First-principles data

r²SCAN predicts that Y5GeSi2 (space group I4/mcm) has an electrons outside the atoms per formula unit of 0.14.